Simulation summary

## gas-phase ion-pair formation e⁻ + SbH2Et → SbH2⁻ + C2H5⁺ + e⁻
ωB97M-V//ωB97X-D3(BJ) results
remark: not checked against measurements
thermodynamic threshold energy at 0 K: 8.92 eV

## dissociative attachment process e + CuCl(CO) → Cl⁻ + Cu(CO) in the gas phase
CCSD(T)//ωB97X-D3(BJ) results
remark: not checked against measurements
thermodynamic threshold energy at 0 K: 1.68 eV

## Cl-atom loss on electron ionization of gaseous FeCl(CO) (products: Fe(CO)⁺ + Cl + 2 e⁻)
CCSD(T)//ωB97X-D3(BJ) results
remark: not checked against measurements
thermodynamic threshold energy at 0 K: 11.63 eV

## the gas-phase dissociative ionization e⁻ + IrBr(CO) → IrBr + CO⁺ + 2 e⁻
r2SCAN-D4//ωB97X-D3(BJ) results
remark: not checked against measurements
thermodynamic threshold energy at 0 K: 16.73 eV

## gas-phase electron-impact dissociative ionization WF5Cl + e⁻ → F⁺ + WF4Cl + 2e⁻
PBE0-D3(BJ)//ωB97X-D3(BJ) results
remark: not checked against measurements
thermodynamic threshold energy at 0 K: 22.02 eV

## gas-phase dissociative electron attachment e⁻ + TiEtCl2 → TiEtCl⁻ (rearranged) + Cl
B2GP-PLYP-D3(BJ)//ωB97X-D3(BJ) results
remark: not checked against measurements; a ground state's spin is unsure
thermodynamic threshold energy at 0 K: 4.25 eV

## Co(CO)(NO)(PH3)⁻ + CO channel of dissociative attachment to Co(CO)2(NO)(PH3) in the gas phase
ωB97M-V//ωB97X-D3(BJ) results
remark: not checked against measurements; spin-contaminated
thermodynamic threshold energy at 0 K: 0.26 eV

## formation of the SiHBrI⁺/F⁻ ion pair in electron collisions with free SiHFBrI molecules
PBE0-D3(BJ)//ωB97X-D3(BJ) results
remark: not checked against measurements
thermodynamic threshold energy at 0 K: 10.49 eV

## gas-phase ion-pair formation e⁻ + GaH(OMe)2 → GaH(OMe)⁺ + OCH3⁻ + e⁻
ωB97M-V//ωB97X-D3(BJ) results
remark: not checked against measurements
thermodynamic threshold energy at 0 K: 9.40 eV

## the gas-phase dissociative ionization e⁻ + ZnEt(nPr) → Zn(nPr) + C2H5⁺ + 2 e⁻
r2SCAN-D4//ωB97X-D3(BJ) results
remark: not checked against measurements
thermodynamic threshold energy at 0 K: 10.85 eV

## the gas-phase dissociative electron attachment e⁻ + SnMe2Cl2 → SnMeCl2 + CH3⁻
ωB97M-V//ωB97X-D3(BJ) results
remark: not checked against measurements
thermodynamic threshold energy at 0 K: 2.87 eV

## the gas-phase dissociative ionization e⁻ + NbCl4(NHMe) → NbCl3(NHMe) + Cl⁺ + 2 e⁻
B2GP-PLYP-D3(BJ)//ωB97X-D3(BJ) results
remark: not checked against measurements
thermodynamic threshold energy at 0 K: 16.04 eV

## gas-phase dissociative ionization e⁻ + SnH3(SMe) → SnH3⁺ + SMe + 2 e⁻
PBE0-D3(BJ)//ωB97X-D3(BJ) results
remark: not checked against measurements
thermodynamic threshold energy at 0 K: 10.48 eV

## gas-phase dissociative ionization e⁻ + Nb(vinyl)Cl4 → Nb(vinyl)Cl3 + Cl⁺ + 2 e⁻
B2GP-PLYP-D3(BJ)//ωB97X-D3(BJ) results
remark: not checked against measurements
thermodynamic threshold energy at 0 K: 16.11 eV

## the gas-phase ion-pair formation e⁻ + ScCl3(OH2) → ScCl3⁻ + H2O⁺ + e⁻
B2GP-PLYP-D3(BJ)//ωB97X-D3(BJ) results
remark: not checked against measurements
thermodynamic threshold energy at 0 K: 11.96 eV

## the gas-phase dissociative ionization e⁻ + MnI(CO) → MnI⁺ + CO + 2 e⁻
B2GP-PLYP-D3(BJ)//ωB97X-D3(BJ) results
remark: not checked against measurements; spin-contaminated
thermodynamic threshold energy at 0 K: 7.86 eV